Simulation summary

β-Ga2O3 (C2/m), Ca on Ga's site next to Li on Ga's site, charge -2, spin 1/2, on the Ga site with 4 O at a mean 1.84 Å and the Ga site with 6 O at a mean 2.00 Å, about C1 symmetry, nucleus: Ga with 6 O at 1.84 to 2.12 Å, 4.14 Å from the atom with the most spin
functional: r²SCAN on HSE06 geometries
⁶⁹Ga quadrupolar coupling constant CQ: -25.1 MHz
Voronoi spin population of the atom: 0.000 electrons

wurtzite GaN (P63mc), Ca on Ga's site next to a vacancy of N, charge +1, spin 1/2, about Cs symmetry, nucleus: Ga with 3 N at 1.88 to 1.89 Å, 3.61 Å from the atom with the most spin
functional: DD-PBE0 on HSE06 geometries
⁶⁹Ga quadrupolar coupling constant CQ: 89.8 MHz
Voronoi spin population of the atom: 0.123 electrons